Calculated properties

- NiOsIr (Imm2): r2SCAN magnetization M 0.00 μB/atom
- Ba2Sr2CuAsS3 (P6_3/mmc): r2SCAN magnetization M 0.00 μB/atom
- BiZr9Te17 (P3m1): r2SCAN magnetization M 0.00 μB/atom
- OsAsP (P21/c): r2SCAN magnetization M 0.00 μB/atom
- tetragonal tantalum oxide phosphate: r2SCAN magnetization M 0.00 μB/atom
- CsYbGaSe3 (Cmcm): r2SCAN (remark: the magnetic order is undecided) magnetization M 0.03 μB/atom
- CuAu11 (Cmcm): r2SCAN magnetization M 0.00 μB/atom
- SrCa3Ti4O12 (Pm): r2SCAN magnetization M 0.00 μB/atom
- Sc2SiS (P6_3/mmc): PBEsol magnetization M 0.00 μB/atom
- Ca16Ir (Im-3m): r2SCAN magnetization M 0.00 μB/atom
- Pt8Pb (P-31m): r2SCAN magnetization M 0.00 μB/atom
- FeMo3S4 (P-1): r2SCAN magnetization M 0.00 μB/atom
- ScAlN2 (R-3m): r2SCAN magnetization M 0.00 μB/atom
- Ti9Si2C8 (P6_3/mmc): r2SCAN magnetization M 0.00 μB/atom
- SnTaO3 (Fd-3m): r2SCAN magnetization M 0.00 μB/atom
- BaSrCu4Te4 (P2_1/m): r2SCAN magnetization M 0.00 μB/atom